{"formula": "monoclinic Li1 Nb1 O8 Ta2", "sg": "C2, No. 5", "xc": "rev-vdW-DF2", "remark": "doubtful: it includes the strain energy of another functional's geometry", "ΔH_f [eV/atom]": -2.89}
{"formula": "monoclinic Ge1 Pt1 V1", "sg": "P2_1/m, No. 11", "case": "(100) plane strained biaxially by +1.5%", "xc": "PET-OMat-S (machine-learned potential)", "remark": "without LO-TO splitting", "maximum zone-center phonon frequency (no LO-TO splitting) [1/cm]": 278}
{"formula": "orthorhombic As1 B1 In3 P3", "sg": "Amm2, No. 38", "xc": "PET-MAD-S 1.6 (machine-learned potential)", "volume per atom [Å^3/atom]": 22.4}
{"formula": "orthorhombic Ge3 Pb1 Si2", "sg": "Imm2, No. 44", "xc": "r2SCAN+rVV10", "ΔH_f [eV/atom]": 0.15}
{"formula": "cubic Ag2 Ca1 La1", "sg": "Fm-3m, No. 225", "xc": "PET-OMAD-S (machine-learned potential)", "remark": "without LO-TO splitting", "maximum zone-center phonon frequency (no LO-TO splitting) [1/cm]": 161}
{"formula": "hexagonal Ag6 Al1 Eu2 Ga3", "sg": "P-6m2, No. 187", "xc": "r2SCAN meta-GGA", "ΔH_f [eV/atom]": -0.25}
{"formula": "rhombohedral Co1 F6 Sn1", "sg": "R-3, No. 148", "xc": "r2SCAN meta-GGA", "frequency of the lowest Γ-point optical mode (negative values denote imaginary frequencies) [1/cm]": 125.9}
{"formula": "Ba4SeTe3", "sg": "Cmmm", "xc": "HSE06 hybrid DFT", "theoretical energy gap [eV]": 2.39}
{"formula": "monoclinic Pb1 Se2 Te2 Zn3", "sg": "Pm, No. 6", "xc": "BEEF-vdW", "theoretical energy gap [eV]": 0.91}
{"formula": "Cu3Au-type Pd3Sn", "case": "+3% (110) biaxial strain, out-of-plane dimension fixed", "xc": "vdW-DF3-opt1", "elastic strain energy [meV per atom]": 30.87, "mean biaxial stress (tension positive) [GPa]": 9.712}
{"formula": "tetragonal Ga5 Mo1 Sc2", "sg": "I4mm, No. 107", "xc": "PET-OMat-S (machine-learned potential)", "elastic tensor component C44 [GPa]": 25.34, "Poisson's ratio (Voigt–Reuss–Hill average)": 0.355}
{"formula": "PbHgS2", "sg": "Amm2", "xc": "vdW-DF-C09", "DOS within ~0.2 eV of E_F [states/eV per atom]": 0.395, "mean Fermi velocity ⟨v_F⟩ [10⁵ m/s]": 3.521, "Voigt–Reuss–Hill shear modulus [GPa]": 12.36, "VRH-averaged elastic modulus E [GPa]": 34.65, "Poisson's ratio (Voigt–Reuss–Hill average)": 0.402}
{"formula": "In4P3Sb", "sg": "R3m", "xc": "DFT (PBEsol)", "bulk modulus K [GPa]": 58}
{"formula": "rhombohedral Mg1 O8 S2 Sr1", "sg": "R-3, No. 148", "xc": "DFT (PBEsol)", "elastic tensor component C33 [GPa]": 77.53, "elastic tensor component C44 [GPa]": 40.45, "Poisson's ratio (Voigt–Reuss–Hill average)": 0.241, "longitudinal sound velocity v_l (polycrystalline) [km s⁻¹]": 5.538, "speed of sound (shear waves, polycrystal) [km s⁻¹]": 3.236, "Debye temperature from elastic constants [K]": 470.6}
{"formula": "Lu3AgGa2", "sg": "P4/mmm", "xc": "DFT (PBEsol)", "volume per atom [Å^3/atom]": 20.8}
{"formula": "monoclinic Cd1 P1 S2 Se1", "sg": "C2/m, No. 12", "xc": "PBE0", "theoretical minimum direct energy gap [eV]": 3.749}
{"formula": "trigonal As2 Bi1 Y3", "sg": "P-3m1, No. 164", "case": "(0001) plane strained biaxially by +0.8%", "xc": "DFT (PBEsol)", "frequency of the lowest Γ-point optical mode (negative values denote imaginary frequencies) [1/cm]": 83.78}
{"formula": "orthorhombic ordered Ge0.25Si0.75", "sg": "Pmmn, No. 59", "case": "(001) plane strained biaxially by +1.5%", "xc": "r2SCAN meta-GGA", "volume per atom [Å^3/atom]": 21.1}
{"formula": "LaTaN2O", "sg": "Fmm2", "xc": "r2SCAN meta-GGA", "hole effective mass m_h* harmonically averaged over directions [m0]": 1.889}
{"formula": "tetragonal In2 La5 N2 Ti1", "sg": "I4/mmm, No. 139", "xc": "HISS", "frequency of the lowest Γ-point optical mode (negative values denote imaginary frequencies) [1/cm]": 15.30}
{"formula": "orthorhombic Mg2 O4 Sn1 Zn1", "sg": "Pmm2, No. 25", "xc": "DFT-LDA", "theoretical energy gap [eV]": 0.82}
{"formula": "tetragonal Fe1 Ti4", "sg": "I4/m, No. 87", "xc": "PET-OMat-S (machine-learned potential)", "bulk modulus K [GPa]": 123}
{"formula": "rhombohedral Au2 Sb1 Sn1", "sg": "R-3m, No. 166", "xc": "DFT (PBEsol)", "frequency of the lowest Γ-point optical mode (negative values denote imaginary frequencies) [1/cm]": 79.98}
{"formula": "monoclinic Ag1 Ba2 Cd2 Cu1 S5", "sg": "Cm, No. 8", "case": "(001) plane strained biaxially by +0.75%", "xc": "r2SCAN meta-GGA", "frequency of the lowest Γ-point optical mode (negative values denote imaginary frequencies) [1/cm]": 44.06}